DFT results

DFT-r2SCAN predicts that La5Te7 [C2/m, #12] has a net spin moment of 0.00 μB/atom. DFT-r2SCAN gives the (22-43) surface of C40 TaSi2 [P6422] an electron work function of 4.47 eV. Experimentally, TaSi2 (P6222) has a work function of 4.71 eV (298 K). r2SCAN+U gives Mg3FeSi2O8 [Pmc21, #26] a formation energy from the elements of -2.92 eV/atom. DFT-r2SCAN gives Sr2CaSi2N2 [P21/m, #11] a net spin moment of 0.00 μB/atom. rev-vdW-DF2 gives Th2SBr2 [R-3m, #166] a formation energy from the elements of -1.68 eV/atom. HSEsol predicts that Mg2HgSe3 [Cc, #9] has an ε_∞ of 5.44, a minimum optical phonon frequency at q = 0 of 31 cm⁻¹ and a highest Γ-point phonon frequency including LO–TO splitting of 325 cm⁻¹. DFT-r2SCAN gives CaBi2Te4 [R-3m] a D_calc of 6.44 g cm⁻³, an energy relative to competing phases of 23 meV/atom and a cohesive energy of 2.97 eV/atom. AMSET without the carriers' screening of phonons (r2SCAN's bands fitted to HSE06's, with spin-orbit coupling) predicts that ordered Cd0.8Zn0.2Se [R3m, #160] has a Fröhlich scattering fraction for electrons in the impurity-free crystal at room temperature of 96 %, a ratio of the maximum n-type power factor along the best axis to the worst-axis power factor at the same carrier concentration (AMSET, 300 K) of 1.0, an AMSET-calculated best-axis power factor (PF) at room temperature, maximized over electron concentration of 2.8 μW/(cm K²), an electrical conductivity at an electron concentration of 10¹⁹ cm⁻³ and 300 K (AMSET) of 355 S/cm and a μ_n from AMSET at room temperature and 10¹⁹ electrons/cm³ of 222 cm² V⁻¹ s⁻¹. derived from AMSET without the carriers' screening of phonons (r2SCAN's bands fitted to HSE06's, with spin-orbit coupling), and from the phonons' Boltzmann equation (r2SCAN) predicts that Ag2ZnSiSe3S [Cm] has an n-type zT_max at 900 K with κ_lat extrapolated from 300 K of 0.979. DFT-r2SCAN predicts that Ga2Al2GeO8 [C2/m] has a highest principal lattice thermal conductivity (LTC) at room temperature from an r2SCAN phonon BTE calculation of 35.31 W/m·K. a fit to the RPA's screening (on r2SCAN's bands) predicts that Cu2MgSiTe4 [I-42m, #121] has an inverse screening length of 1.17 Å⁻¹. DFT-PBEsol gives a (101)-oriented surface of Zr2Ge [I4/mcm, #140] an electron work function of 3.47 eV.